amorphous InGaZnO4, Ga atom (bonded to 4 O; 3.25 Å from the defect) at interstitial H (charge +1; as a hydroxyl; nearest metals Ga at 2.4 Å, Ga at 2.7 Å, Zn at 2.7 Å, Ga at 2.8 Å and Ga at 3.2 Å) | LAK on r2SCAN geometries (remark: such values missed their lab check; a learned potential made the glass; includes a lasting rearrangement of the glass) | quadrupole interaction constant C_Q of the ⁷¹Ga nucleus 9.5 MHz